Calculated properties

GaTlSeTe (space group P4mm, tetragonal) was studied in SCAN, where its mean density of states in a window of roughly ±0.2 eV centred on EF equals 0.353 states/eV per atom and its average Fermi velocity equals 7.217 10⁵ m/s. cubic perovskite SrNbO3 (space group Pm-3m) was studied in BLYP, where its mean density of states in a window of roughly ±0.2 eV centred on EF equals 0.266 states/eV per atom. Within optB88-vdW, Pt4Mn3Al (space group Im-3m) (remark: not the ground state) is found to have a mean density of states in a window of roughly ±0.2 eV centred on EF of 0.579 states/eV per atom, a spin polarisation of the electronic states near the Fermi level of -34.77 % and a maximum spin magnetic moment on a single atom of 3.812 μ_B. Within LAK, GaCr2 (space group I4/mmm, tetragonal) is found to have a mean density of states in a window of roughly ±0.2 eV centred on EF of 0.742 states/eV per atom and an average Fermi velocity of 3.191 10⁵ m/s. Mo2W3 (space group C2/m, monoclinic) ((010)-plane biaxial strain: +2%, cell clamped out of plane) was studied in DFT (PBE), where its mean density of states in a window of roughly ±0.2 eV centred on EF equals 0.538 states/eV per atom and its mean biaxial stress (tension positive) equals 11.87 GPa. Within DFT (PBEsol), NiPtSi2 (space group P4mm, tetragonal) is found to have a mean density of states in a window of roughly ±0.2 eV centred on EF of 0.241 states/eV per atom and an average Fermi velocity of 5.779 10⁵ m/s. Within DFT (PBEsol), Ag2AuIn (space group Fm-3m) (on the lattice of Pd2AuIn) is found to have a mean density of states in a window of roughly ±0.2 eV centred on EF of 0.259 states/eV per atom and an average Fermi velocity of 13.56 10⁵ m/s. rock-salt zirconium nitride was studied in SCAN, where its mean density of states in a window of roughly ±0.2 eV centred on EF equals 0.320 states/eV per atom and its average Fermi velocity equals 10.52 10⁵ m/s. SnPb (space group I-4m2, tetragonal) was studied in optB88-vdW, where its mean density of states in a window of roughly ±0.2 eV centred on EF equals 0.598 states/eV per atom and its average Fermi velocity equals 11.53 10⁵ m/s. Pd2SrAs2 (space group I4/mmm, tetragonal) was studied in DFT (LDA), where its mean density of states in a window of roughly ±0.2 eV centred on EF equals 0.384 states/eV per atom. Within DFT (r2SCAN), Mg2ScPO2 (space group I4/mmm) (at 16 GPa) is found to have a mean density of states in a window of roughly ±0.2 eV centred on EF of 0.015 states/eV per atom. Within rev-vdW-DF2, Ta2Si3C3Sn2 (space group R3m, rhombohedral) is found to have a mean density of states in a window of roughly ±0.2 eV centred on EF of 0.646 states/eV per atom. Within DFT (LDA), PdRh (space group P4/mmm, tetragonal) (-2.4% [110] uniaxial strain) is found to have a mean density of states in a window of roughly ±0.2 eV centred on EF of 1.791 states/eV per atom and an average Fermi velocity of 3.514 10⁵ m/s. Within DFT (r2SCAN), C15 Al2Ca (space group Fd-3m, cubic) is found to have a mean density of states in a window of roughly ±0.2 eV centred on EF of 0.408 states/eV per atom. NbSiC2 (space group P63mc) was studied in DFT (LDA), where its mean density of states in a window of roughly ±0.2 eV centred on EF equals 0.411 states/eV per atom. MoReS4 (space group P-6m2) (at 6 GPa) was studied in DFT (r2SCAN), where its mean density of states in a window of roughly ±0.2 eV centred on EF equals 0.522 states/eV per atom. Within DFT (PBEsol), VNbTi2N4 (space group C2/m, monoclinic) is found to have a mean density of states in a window of roughly ±0.2 eV centred on EF of 0.474 states/eV per atom. Within PBE+D3(BJ), MoPF (space group P-6m2, hexagonal) is found to have a mean density of states in a window of roughly ±0.2 eV centred on EF of 0.805 states/eV per atom, a spin polarisation of the electronic states near the Fermi level of 38.24 % and a maximum spin magnetic moment on a single atom of 0.447 μ_B. Within DFT (LDA), Ti2CN (space group R-3m, rhombohedral) is found to have a mean density of states in a window of roughly ±0.2 eV centred on EF of 0.341 states/eV per atom and an average Fermi velocity of 5.836 10⁵ m/s. lead(IV) iodide (PbI4) (space group P-43m, cubic) was studied in LDA (VWN), where its mean density of states in a window of roughly ±0.2 eV centred on EF equals 0.936 states/eV per atom. SiHfCN (space group Cm, monoclinic) was studied in rev-vdW-DF2 (remark: doubtful), where its mean density of states in a window of roughly ±0.2 eV centred on EF equals 0.118 states/eV per atom. SnMoS2Se2 (space group Cm) was studied in DFT (PBE), where its mean density of states in a window of roughly ±0.2 eV centred on EF equals 0.356 states/eV per atom. Hf2Ba2Se3Te3 (space group P-6m2, hexagonal) was studied in MS2, where its mean density of states in a window of roughly ±0.2 eV centred on EF equals 0.241 states/eV per atom. Within LAK, Sn2Rb2O5 (space group P4/mmm, tetragonal) (-1.2% [100] uniaxial strain) is found to have a mean density of states in a window of roughly ±0.2 eV centred on EF of 0.044 states/eV per atom. BaPt5 (space group P6/mmm) (-1.5% biaxial strain in the (0001) plane) was studied in revPBE, where its mean density of states in a window of roughly ±0.2 eV centred on EF equals 0.624 states/eV per atom. Within LAK, TaTi2Al6 (space group C222) (at 20 GPa) (remark: doubtful: the average over energy may be far from the value at the Fermi level itself, and can even change the other way) is found to have a mean density of states in a window of roughly ±0.2 eV centred on EF of 0.904 states/eV per atom. titanium (Ti) (space group Im-3m, cubic) was studied in DFT (PBE), where its mean density of states in a window of roughly ±0.2 eV centred on EF equals 2.305 states/eV per atom and its average Fermi velocity equals 2.974 10⁵ m/s. Within DFT (PBE), V2AgLaO6 (space group P4/mmm, tetragonal) (8 GPa) is found to have a mean density of states in a window of roughly ±0.2 eV centred on EF of 0.340 states/eV per atom and a maximum spin magnetic moment on a single atom of 0.617 μ_B. Within DFT (r2SCAN), B2 nickel monosilicide (space group Pm-3m, cubic) is found to have a mean density of states in a window of roughly ±0.2 eV centred on EF of 0.238 states/eV per atom and an average Fermi velocity of 7.049 10⁵ m/s. rutile niobium dioxide was studied in DFT (PBEsol), where its mean density of states in a window of roughly ±0.2 eV centred on EF equals 0.495 states/eV per atom and its energy difference ΔE with respect to the C2/m phase equals -14.53 meV atom⁻¹. Co2W (space group I4/mmm, tetragonal) was studied in PW91, where its mean density of states in a window of roughly ±0.2 eV centred on EF equals 1.424 states/eV per atom, its average Fermi velocity equals 1.831 10⁵ m/s, its spin polarisation of the electronic states near the Fermi level equals -41.83 % and its maximum spin magnetic moment on a single atom equals 0.317 μ_B. Within DFT (r2SCAN), SnGe3 (space group P3m1, trigonal) ((11-20) biaxial strain, ε = +0.5%) is found to have a mean density of states in a window of roughly ±0.2 eV centred on EF of 0.047 states/eV per atom, a ΔE vs. the undeformed cell of 0.429 meV atom⁻¹ and a mean biaxial stress (tension positive) of 0.702 GPa.